DFT results

Compound, System, Method, Remark, Result
a free-standing (001) film of 6 cation layers cut from non-polar orthorhombic (Pbcn) ZrO2, "indexed on a 5.0 × 5.6 × 5.2 Å cell, with 1 H2O taken up on each face per 28 Å² cell", PBEsol on r2SCAN+rVV10 geometries, the same calculation in r2SCAN+rVV10 missed its lab check; the Pbcn crystal isn't quite a minimum; it may have no barrier to the lower form; only metastable, "γ_surf (mean of both faces, relative to the crystal and free H2O at 0 K) 0.69 J/m²"
a free-standing (101) film of 8 cation layers cut from monoclinic (P21/c) Hf0.5Zr0.5O2, "Hf and Zr in alternate planes, bare", LDA on r2SCAN+rVV10 geometries, not checked against measurements, γ_surf (mean of both faces) 1.92 J/m²; E − E(bulk monoclinic P21/c) 615.7 meV per cation; absolute difference in E_vac between the top and bottom surfaces 0.01 eV